Simulation summary

We ran r2SCAN on a crystalline Ta/amorphous HfSiO4 gate stack, with 4.5 O/nm² at the interface (remark: a learned potential made the glass; this method failed its lab check) and found that its gate electrode EWF is 4.090 eV.